Simulation summary

## amorphous Ga-Zn oxide (Ga:Zn = 5:1), Ga atom (bonded to 4 O; 3.77 Å from the defect) at an O vacancy holding one H (charge -1; as H on metal; the missing O was bonded to 2 Ga and 2 Zn; nearest metals Ga at 1.4 Å, Ga at 1.7 Å, Ga at 2.1 Å, Ga at 3.0 Å and Ga at 3.6 Å)
r2SCAN meta-GGA results
remark: such values missed their lab check; a learned potential made the glass; metals trap two of the electrons, and in HSE06 such forms are almost never as stable as charge +1
⁷¹Ga quadrupolar coupling constant C_Q: 14.6 MHz
electric field gradient asymmetry parameter: 0.38

## amorphous In-Ga-Zn oxide (In:Ga:Zn = 2:1:3), Ga atom (with a share of the trapped electrons; neighbours O at 1.83, 1.89 and 1.95 Å; nearest metal In at 2.63 Å; 2.14 Å from the defect) at an O vacancy holding one H (charge -1; as H on metal; the missing O was bonded to 2 In, 1 Ga and 1 Zn; nearest metals In at 2.1 Å, Zn at 2.1 Å, Ga at 2.1 Å, In at 2.2 Å and Zn at 3.3 Å)
r2SCAN meta-GGA results
remark: such values missed their lab check; a learned potential made the glass; metals trap two of the electrons, and in HSE06 such forms are almost never as stable as charge +1; includes a lasting rearrangement of the glass; the sign means little, as η is near 1
⁷¹Ga quadrupolar coupling constant C_Q: 19.5 MHz
electric field gradient asymmetry parameter: 0.88

## amorphous In-Ga oxide (In:Ga = 1:1), Ga atom (bonded to 4 O; 2.72 Å from the defect) at an O vacancy holding one H (charge +1; as H on metal; the missing O was bonded to 1 In and 2 Ga; nearest metals Ga at 1.8 Å, In at 2.0 Å, Ga at 2.7 Å, Ga at 3.0 Å and In at 3.2 Å)
r2SCAN meta-GGA results
remark: such values missed their lab check; a learned potential made the glass
⁷¹Ga quadrupolar coupling constant C_Q: -26.0 MHz
electric field gradient asymmetry parameter: 0.74

## a-InGaZnO₄ obtained at a quenching rate of 270 K ps⁻¹, Ga atom (neighbours O at 1.83, 1.87, 1.89 and 1.91 Å; nearest metal In at 2.79 Å; 3.52 Å from the defect) at interstitial H (charge +1; as a hydroxyl; nearest metals In at 2.7 Å, Zn at 2.8 Å, In at 2.8 Å, In at 3.1 Å and In at 3.1 Å)
LAK on r2SCAN geometries results
remark: such values missed their lab check; a learned potential made the glass; includes a lasting rearrangement of the glass
⁷¹Ga quadrupolar coupling constant C_Q: 17.9 MHz
electric field gradient asymmetry parameter: 0.43

## amorphous In-Ga-Zn oxide (In:Ga:Zn = 1:3:2), Ga atom (bonded to 4 O; 3.05 Å from the defect) at an O vacancy (charge 0; the missing O was bonded to 1 Ga and 3 Zn; nearest metals Zn at 1.4 Å, Ga at 1.6 Å, Zn at 2.0 Å, Zn at 2.0 Å and Ga at 3.1 Å)
r2SCAN meta-GGA results
remark: such values missed their lab check; a learned potential made the glass
⁷¹Ga quadrupolar coupling constant C_Q: 14.3 MHz
electric field gradient asymmetry parameter: 0.65

## non-crystalline In–Ga–Zn oxide with [In]:[Ga]:[Zn] = 2:2:1, Ga atom (bonded to 5 O at 1.87 to 2.24 Å), defect-free, quenched sample 2
HSE06 on r2SCAN geometries results
remark: such values missed their lab check; a learned potential made the glass
⁷¹Ga quadrupolar coupling constant C_Q: -23.8 MHz

## amorphous indium-gallium oxide (1:2 In:Ga), Ga atom (bonded to 5 O; 3.08 Å from the defect) at an O vacancy holding one H (charge -1; as H on metal; the missing O was bonded to 2 In and 1 Ga; nearest metals Ga at 1.5 Å, In at 2.0 Å, In at 2.4 Å, Ga at 3.0 Å and Ga at 3.4 Å)
LAK on r2SCAN geometries results
remark: such values missed their lab check; a learned potential made the glass; metals trap two of the electrons, and in HSE06 such forms are almost never as stable as charge +1; the sign means little, as η is near 1
⁷¹Ga quadrupolar coupling constant C_Q: -15.0 MHz

## amorphous Ga2O3, Ga atom (bonded to 5 O; 2.92 Å from the defect) at interstitial H (charge -1; as H on metal; nearest metals Ga at 1.5 Å, Ga at 2.7 Å, Ga at 2.9 Å, Ga at 3.1 Å and Ga at 3.4 Å)
LAK on r2SCAN geometries results
remark: such values missed their lab check; a learned potential made the glass; usually not the lowest form at this charge
⁷¹Ga quadrupolar coupling constant C_Q: 22.4 MHz

## non-crystalline In–Ga–Zn oxide with [In]:[Ga]:[Zn] = 1:4:1, Ga atom (bonded to 5 O; 2.56 Å from the defect) at interstitial H (charge -1; as a hydroxyl; nearest metals Ga at 2.6 Å, In at 2.7 Å, In at 2.8 Å, In at 2.9 Å and Zn at 2.9 Å)
HSE06 on r2SCAN geometries results
remark: such values missed their lab check; a learned potential made the glass; metals trap two of the electrons, and in HSE06 such forms are almost never as stable as charge +1; includes a lasting rearrangement of the glass
⁷¹Ga quadrupolar coupling constant C_Q: -8.6 MHz

## non-crystalline In–Ga–Zn oxide with [In]:[Ga]:[Zn] = 1:2:1, Ga atom (bonded to 5 O; 3.16 Å from the defect) at interstitial H (charge -1; as H on metal; nearest metals Ga at 1.7 Å, Zn at 1.7 Å, Ga at 2.5 Å, Zn at 2.7 Å and Ga at 3.0 Å)
r2SCAN meta-GGA results
remark: such values missed their lab check; a learned potential made the glass; usually not the lowest form at this charge; includes a lasting rearrangement of the glass
⁷¹Ga quadrupolar coupling constant C_Q: 16.6 MHz
electric field gradient asymmetry parameter: 0.42

## amorphous indium-gallium oxide (1:5 In:Ga), Ga atom (bonded to 5 O; to 6 O without the defect; 2.26 Å from the defect) at an O vacancy (charge 0; the missing O was bonded to 4 Ga; nearest metals Ga at 1.3 Å, Ga at 1.6 Å, Ga at 2.3 Å, Ga at 2.3 Å and Ga at 3.4 Å)
LAK on r2SCAN geometries results
remark: such values missed their lab check; a learned potential made the glass
⁷¹Ga quadrupolar coupling constant C_Q: 20.4 MHz

## amorphous In-Ga-Zn oxide (In:Ga:Zn = 5:1:3), Ga atom (bonded to 4 O; 2.98 Å from the defect) at interstitial H (charge -1; as a hydroxyl; nearest metals Zn at 2.3 Å, Zn at 2.6 Å, Zn at 2.6 Å, In at 2.7 Å and Ga at 3.0 Å)
LAK on r2SCAN geometries results
remark: such values missed their lab check; a learned potential made the glass; it may ionize in a larger cell; metals trap two of the electrons, and in HSE06 such forms are almost never as stable as charge +1
⁷¹Ga quadrupolar coupling constant C_Q: -20.2 MHz

## non-crystalline In–Ga–Zn oxide with [In]:[Ga]:[Zn] = 10:1:1, Ga atom (bonded to 4 O at 1.82 to 1.89 Å), defect-free, quenched sample 2
HSE06 on r2SCAN geometries results
remark: such values missed their lab check; a learned potential made the glass
⁷¹Ga quadrupolar coupling constant C_Q: 17.2 MHz

## amorphous In-Ga-Zn oxide (In:Ga:Zn = 1:1:2), Ga atom (bonded to 5 O; 3.65 Å from the defect) at interstitial H (charge -1; as H on metal; nearest metals Zn at 1.7 Å, In at 1.9 Å, Zn at 2.3 Å, Zn at 2.9 Å and Ga at 3.1 Å)
HSE06 on r2SCAN geometries results
remark: such values missed their lab check; a learned potential made the glass; usually not the lowest form at this charge; includes a lasting rearrangement of the glass
⁷¹Ga quadrupolar coupling constant C_Q: 27.2 MHz

## amorphous In-Ga-Zn oxide (In:Ga:Zn = 4:1:1), Ga atom (bonded to 6 O at 1.90 to 2.11 Å), defect-free, quenched sample 3
HSE06 on r2SCAN geometries results
remark: such values missed their lab check; a learned potential made the glass
⁷¹Ga quadrupolar coupling constant C_Q: -8.0 MHz

## non-crystalline In–Ga–Zn oxide with [In]:[Ga]:[Zn] = 3:1:2, Ga atom (bonded to 4 O; 3.95 Å from the defect) at an O vacancy (charge +2; the missing O was bonded to 3 In; nearest metals In at 2.1 Å, In at 2.2 Å, In at 2.6 Å, In at 2.7 Å and Zn at 3.6 Å)
r2SCAN meta-GGA results
remark: such values missed their lab check; a learned potential made the glass
⁷¹Ga quadrupolar coupling constant C_Q: -18.0 MHz
electric field gradient asymmetry parameter: 0.08

## amorphous In-Ga-Zn oxide (In:Ga:Zn = 1:3:6), Ga atom (bonded to 4 O at 1.80 to 1.91 Å), defect-free, quenched sample 1
LAK on r2SCAN geometries results
remark: such values missed their lab check; a learned potential made the glass
⁷¹Ga quadrupolar coupling constant C_Q: 16.3 MHz